Calculations on an In atom (bonded to 5 O at 2.05 to 2.20 Å) (the lower in coupling of 2 such) in low-density a-InGaZnO4 model with ρ = 5.24 g·cm⁻³ (quenched structure 1, no defects) with HSE06 on r²SCAN geometries (remark: such values missed their lab check, which had only other elements; a learned potential made the glass; the sign means little, as η is near 1) yield a ¹¹⁵In nuclear quadrupole coupling constant (C_Q) of -253 MHz. With r²SCAN, we obtain for an In atom (bonded to 6 O; 3.93 Å from the defect) at an O vacancy (charge +2; the missing O was bonded to 4 In; nearest metals In at 2.3 Å, In at 2.3 Å, In at 2.5 Å, In at 2.6 Å and Ga at 3.7 Å) in amorphous In-Ga-Zn-O (In:Ga:Zn = 4:1:1) (remark: such values missed their lab check, which had only other elements; a learned potential made the glass) a ¹¹⁵In nuclear quadrupole coupling constant (C_Q) of 291 MHz and a quadrupolar asymmetry parameter η_Q of 0.48.